Calculated properties

SevenNet-0 (machine-learned potential) run on FeAu2ScO4 (space group #12), (001) plane strained biaxially by -1% finished: V/N = 13.4 Å^3/atom
PBEsol run on CdCaAsI (space group #25), uniaxial strain ε = +3% along [001] finished: longest Cd–neighbour distance in the first coordination sphere = 2.538 Å, ⟨ε⊥⟩ = -1.188 %
PBE run on Cr2Na6O8BrCl (space group #99) finished: heat of formation = -1.91 eV atom⁻¹
LDA (VWN) run on scandium tantalate (space group #115) (remark: doubtful) finished: electron effective mass = 0.66 m_0